Calculated properties

| Crystal | Space group | Method | Smallest first-neighbour distance of boron [Å] | Longest B bond length in the first coordination shell [Å] |
|---|---|---|---|---|
| Al3GaBP5 | Cm, no. 8 | hybrid DFT (HSE06) | 1.985 | 2.152 |